When Cs2PoO3 (P21/c) (temperature: 300) is calculated with r²SCAN, the lattice thermal conductivity along c at 300 K by the Boltzmann equation in r2SCAN is 0.72 W/(m K).